First-principles data

H₆K₂S₆Sn in R3̄
functional: r2SCAN+rVV10 shifted to the HSE06 gap
real part of the refractive index at 589 nm with the electric field perpendicular to c: 2.03
RI at 589 nm (along c): 2.07

CdNa₄O₆U in C2/m
functional: r2SCAN shifted to the HSE06 gap
refractive index for 589 nm light polarised parallel to the b-axis: 1.87
refractive index approximately perpendicular to (001) at a wavelength of 589 nm: 1.95
refractive index at 589 nm in a direction 4° from the a axis: 1.95

Fe₃Ge₂V₂ in R3m
functional: r2SCAN shifted to the HSE06 gap
real part of the refractive index at 589 nm with the electric field perpendicular to c: 7.15
RI at 589 nm (along c): 6.16

MgCdTe2 in Pm
functional: r2SCAN+rVV10 shifted to the HSE06 gap
index of refraction for 589 nm light polarized perpendicular to the bc-plane: 2.69
refractive index for 589 nm light polarised parallel to the b-axis: 2.77
RI at 589 nm (along c): 2.80

Ba₄La₂Nb₂O₁₈Ti₃ in R3̄m
functional: r2SCAN shifted to the HSE06 gap
real part of the refractive index at 589 nm with the electric field perpendicular to c: 2.30
RI at 589 nm (along c): 2.22

Al₂GaTe₃ in C2/m
functional: r2SCAN+rVV10 shifted to the HSE06 gap
refractive index at 589 nm in a direction 32° from the a axis: 3.03
refractive index for 589 nm light polarised parallel to the b-axis: 3.17
principal refractive index at 589 nm (axis inclined 50° to c): 3.30

Ba₂BiO₆Pd in C2/m
functional: r2SCAN shifted to the HSE06 gap
refractive index for 589 nm light polarised parallel to the b-axis: 2.12
refractive index at 589 nm in a direction 12° from the a axis: 2.14
principal refractive index at 589 nm (axis inclined 32° to c): 3.45

MgMn₃O₁₂Y₄ in P1̄
functional: r2SCAN+U shifted to the HSE06 gap
n (λ = 589 nm, E at 28° to b): 2.48
refractive index at 589 nm in a direction 32° from the a axis: 2.68
principal refractive index at 589 nm (axis inclined 18° to c): 2.92

O₉Sr₃W₂ in R3̄c
functional: r2SCAN shifted to the HSE06 gap
real part of the refractive index at 589 nm with the electric field perpendicular to c: 2.11
RI at 589 nm (along c): 1.99

PdPtS₂ in Pmmm
functional: r2SCAN shifted to the HSE06 gap
refractive index along the a axis at 589 nm: 3.76
refractive index for 589 nm light polarised parallel to the b-axis: 3.48
RI at 589 nm (along c): 4.81

Sr4FeRh2O9 in P321
functional: r2SCAN+U shifted to the HSE06 gap
real part of the refractive index at 589 nm with the electric field perpendicular to c: 2.14
RI at 589 nm (along c): 4.14

CaPbBr4 in C2/m
functional: r2SCAN shifted to the HSE06 gap with spin–orbit coupling
n (λ = 589 nm, E nearly ⊥ bc): 2.06
refractive index for 589 nm light polarised parallel to the b-axis: 2.15
principal refractive index at 589 nm (axis inclined 9° to c): 2.17

CuSe₂Y in P2₁/c
functional: r2SCAN shifted to the HSE06 gap
refractive index along the a axis at 589 nm: 3.24
index of refraction at 589 nm for light polarized perpendicular to the ab-plane: 3.45
refractive index for 589 nm light polarised parallel to the b-axis: 3.50

CeNa₂Rb₂S₄ in C2/m
functional: r2SCAN+rVV10 shifted to the HSE06 gap
principal refractive index at 589 nm (axis inclined 7° to c): 2.19
n (λ = 589 nm, E nearly ⊥ bc): 2.40
refractive index for 589 nm light polarised parallel to the b-axis: 2.50

Cs2Ag2CaCl6 in C2/m
functional: r2SCAN+rVV10 shifted to the HSE06 gap
principal refractive index at 589 nm (axis inclined 9° to c): 1.73
refractive index for 589 nm light polarised parallel to the b-axis: 1.74
n (λ = 589 nm, E nearly ⊥ bc): 1.78

BiGaO₄Sr in Cmcm
functional: r2SCAN shifted to the HSE06 gap
refractive index along the a axis at 589 nm: 2.02
refractive index for 589 nm light polarised parallel to the b-axis: 2.10
RI at 589 nm (along c): 2.20